DFT results

Task: estimate the HSEsol result for the (110) surface of VIr2Zn (P4/mmm) (9.9 Å film).
Answer: work function 5.13 eV